Calculated properties

According to PET-OMat-S (machine-learned potential), Sm2MnIr2 (space group C2/m, No. 12) has a Debye temperature from elastic constants of 189.5 K. At the GGA-PBEsol level, CdMn2O4 (space group Imma, No. 74) shows a Debye temperature from elastic constants of 418.3 K. At the BLYP+D3(BJ) level, Mg3SSeTe (space group Imm2, No. 44) shows a Debye temperature from elastic constants of 235.9 K. According to r²SCAN, Cd3PCl3 (space group Pm) (on the lattice of Cd3AsCl3) has a Debye temperature from elastic constants of 155.8 K. According to optB88-vdW, ordered Mg0.25Zn0.25Hg0.5Te (space group I-42m, No. 121) has a Debye temperature from elastic constants of 149.8 K. According to r²SCAN, TiCuAl2 (space group P4/mmm, No. 123) (at the lattice parameters of TiPtAl2) has a Debye temperature from elastic constants of 512.6 K. According to HSE12+SOC, BaAgNaSe2 (space group Cmme, No. 67) has a Debye temperature from elastic constants of 184.6 K. According to r²SCAN, SrPtBr6 (space group R-3) has a Debye temperature from elastic constants of 147.0 K. At the r²SCAN level, MgCd5S4Te2 (space group P3m1, No. 156) shows a Debye temperature from elastic constants of 198.6 K. According to r²SCAN, TaHf2Cr4Mo (space group Pmmm, No. 47) (at the lattice parameters of TaNb2Cr4Mo) has a Debye temperature from elastic constants of 256.2 K. According to GGA-PBEsol, SrCd2YTe4 (space group P2/m, No. 10) has a Debye temperature from elastic constants of 176.3 K. At the GGA-PBEsol level, Eu3Sn2Se2Te3 (space group C2/m, No. 12) shows a Debye temperature from elastic constants of 208.2 K.